LAK on r2SCAN geometries predicts that an O atom (bonded to 3 In; 3.14 Å from the defect) at an O vacancy holding two H (charge +2; as one H on metal and a hydroxyl; the missing O was bonded to 3 In and 1 Ga; nearest metals In at 2.2 Å, In at 2.2 Å, In at 2.3 Å, Ga at 2.4 Å and In at 3.1 Å) in amorphous mixed oxide of indium, gallium and zinc in the atomic proportions 4:1:1 (remark: such values missed their lab check; a learned potential made the glass) has a nuclear quadrupole coupling constant C_Q of ¹⁷O of 5.02 MHz. r2SCAN gives interstitial H in amorphous In-Zn oxide (In:Zn = 1:1) (162-atom sample no. 4) (remark: a learned potential made the glass; not checked against measurements) an average site energy over all O sites, referenced to the lowest-energy configuration found, q = +1 of 1.01 eV and a SD of the energy over all O sites, q = +1 of 0.41 eV. rev-vdW-DF2 gives Hf-doped stepped Ir(211) (one dopant atom on the Ir site 2.2 Å below the surface) (remark: this method missed its lab check on pure metals) a substitution energy E<sub>sub</sub> (Hf on the Ir site, elemental solid reference states) of -2.84 eV and a segregation energy relative to the equivalent site 4.6 Å below the surface (negative if this site is favored) of -0.57 eV. r2SCAN gives zinc on the Ni sublattice at the Σ3 (112)[1-10] symmetric tilt grain boundary in NiAl with the CsCl structure (1.24 solute atoms per nm²) a minimum Zn-Ni distance of 2.41 Å, a minimum Zn-Al distance of 2.53 Å and an extra boundary-normal displacement of the grains compared with the clean boundary (positive = expansion) of 0.01 Å. transition-state theory on HSE06-D3(BJ)//r2SCAN+rVV10 gives HfCl4 adsorbed on F-terminated amorphous SiO<sub>2</sub> (4.1 F nm⁻²) (1.45 nm² cell) (remark: not checked against measurements; one patch of a glass that a learned potential made; the slab has a lower form) an Arrhenius activation energy for molecular desorption (250 °C) of 0.63 eV, a log10(k<sub>des</sub>/s⁻¹) for molecular desorption at 150 °C of 8.8, a log10(k<sub>des</sub>/s⁻¹) for molecular desorption at 250 °C of 10.3, a log10(k<sub>des</sub>/s⁻¹) for molecular desorption at 350 °C of 11.3 and a log10(k<sub>des</sub>/s⁻¹) for molecular desorption at 450 °C of 11.9. detailed balance with unit sticking on r2SCAN+rVV10//rev-vdW-DF2 predicts that CH<sub>3</sub>Cl surface species on a TaSi<sub>2</sub>(10-12) slab with silicon termination (remark: the same calculation in rev-vdW-DF2 missed its lab check on binding energies) has a log10 of the rate constant for desorption in s⁻¹ at 200 °C of 11.7, a log10 of the rate constant for desorption in s⁻¹ at 300 °C of 12.3 and a log10 of the rate constant for desorption in s⁻¹ at 400 °C of 12.7. transition-state theory on optB88-vdW//r2SCAN+rVV10 gives MoCl5 adsorbed on a full inhibitor layer of 1,2,4-triazole (bound by triazole → C2H3N3*; 2.7 per nm²) on bare W(110) (1.48 nm² cell) (remark: not checked against measurements; the inhibitors move aside, over an unknown barrier; with estimated vibrations) an Arrhenius activation energy for molecular desorption (400 °C) of 2.17 eV, a log10(k<sub>des</sub>/s⁻¹) for molecular desorption at 250 °C of -2.3, a log10(k<sub>des</sub>/s⁻¹) for molecular desorption at 400 °C of 2.4 and a log10(k<sub>des</sub>/s⁻¹) for molecular desorption at 550 °C of 5.3. RPBE gives hexagonal PdBi (P6<sub>3</sub>/mmc, no. 194) (remark: not checked against measurements) a (ρ₀λ)_a, constant mean free path of 10.0 ×10⁻¹⁶ Ω m², a c-axis ρ₀λ figure of merit in the constant-mean-free-path approximation of 12.1 ×10⁻¹⁶ Ω m² and a (ρ₀λ)_avg, average over transport directions, constant mean free path of 10.6 ×10⁻¹⁶ Ω m². PBE0-D3(BJ)//ωB97X-D3(BJ) gives the gas-phase dissociative ionization e⁻ + TiF4(NMe3) → TiF4 + NMe3⁺ + 2 e⁻ (remark: not checked against measurements) a thermochemical onset at 0 K of 8.46 eV. r2SCAN ΔSCF gives a Ga atom (neighbours O at 1.83, 1.86 and 1.88 Å; H at 1.57 Å; nearest metal Zn at 2.96 Å; 1.57 Å from the defect) at an O vacancy holding two H (charge +2; as one H on metal and a hydroxyl; the missing O was bonded to 2 Ga and 2 Zn; nearest metals Ga at 1.8 Å, Zn at 2.2 Å, Ga at 2.3 Å, Zn at 2.5 Å and Ga at 3.2 Å) in a-Ga-Zn-O (cation ratio Ga:Zn = 5:1) (remark: not checked against measurements; a learned potential made the glass; without the cell's charged background, about 0.2 eV higher per unit of positive charge) a Ga 2p binding energy relative to the average for gallium in the defect-free film of 0.05 eV. r2SCAN + defect scattering theory predicts that V on Mo's site in MoSi2 (I4/mmm) (remark: not checked against measurements; only the initial slope, as a whole at.% may add far less; may not be converged with the cell's size) has a direction-averaged residual resistivity per atomic percent in the dilute limit of 17.8 μΩ cm per at.%, a specific residual resistivity along the a axis (dilute limit) of 21.9 μΩ cm per at.% and a dilute-limit defect resistivity per at.% for current along c of 9.50 μΩ cm per at.%. LC-ωPBE-D3(BJ)/SMD//B3LYP-D4 predicts that the aqueous cleavage of the Sn-O bond of Sn(OH)3-OIn(OH)2(H2O) (a cluster model of an oxide of In, Ga, Zn or Sn, such as IGZO or ITO) by H2O2 (keeping its O-O bond) (3 further explicit waters, etchant at 1 mol/L, a path on which the metal first binds the new group) (remark: this method missed its lab check; in ωB97M-V/SMD it lies below a neighboring minimum, so is no barrier from that side; includes the metal's uptake of water; the metal may hold too few waters; forms with a further bridge, which can be much lower, were left out) has a Gibbs free energy of the second transition state (H transfer) relative to the separated reactants at 25 °C of -87.1 kJ mol⁻¹. r2SCAN gives La on Hf's site next to interstitial H in monoclinic HfO2 (P21/c) (net spin 1 μB at charge +1 and 0 μB at charge 0, in a metastable form at charge 0) (remark: one charge would lose its carrier to a band; this method missed its lab check) a (+/0) donor level above the valence band of -0.03 eV and a (+/0) donor level below the conduction band of 4.61 eV. r2SCAN+rVV10 gives the surface formed by adsorbing H atoms on bare bixbyite In<sub>2</sub>O<sub>3</sub>(111) at an areal density of 4.5 nm⁻² (1.78 nm² cell) (remark: a rebuilt layer, which a real surface needn't reach; electrons probably enter the slab's conduction band, so it's sensitive to the cell and method) a pre-modification mean Bader charge of surface In that becomes bonded to 1 added H of 1.89 e, a mean Bader charge of surface In bonded to 1 added H, after modification of 1.72 e, a mean In–O back-bond length before modification, for back bonds that stay intact, surface In bonded to 1 of the added H of 2.147 Å and a post-modification average In–O back-bond distance (unbroken bonds) at surface In sites with 1 added H of 2.250 Å. r2SCAN gives an In atom (bonded to 6 O; 2.72 Å from the defect) at interstitial H (charge -1; as a hydroxyl; nearest metals In at 2.6 Å, Zn at 2.6 Å, In at 2.7 Å, In at 2.8 Å and Zn at 2.9 Å) in amorphous In-Ga-Zn oxide (In:Ga:Zn = 10:1:1) (remark: not checked against measurements; a learned potential made the glass; it may ionize in a larger cell; metals trap two of the electrons, and in HSE06 such forms are almost never as stable as charge +1; without the cell's charged background, about 0.2 eV higher per unit of positive charge; with the core hole its sign may differ) an In 1s BE shift (initial state only) vs. mean In BE of the defect-free film of 0.20 eV and a change in the atom's initial-state In 1s binding energy on introducing the defect of 0.10 eV. rev-vdW-DF2 gives BF* + * → B* + F* on Mo(111), with * a surface site a B–F distance in the transition state, breaking bond of 1.96 Å, a ν‡ (magnitude of the imaginary frequency, fixed slab) of 304 1/cm, a net atomic Bader charges summed over the adsorbate in the transition state of -1.10 e and a ΔZPE‡ (forward) of -0.03 eV.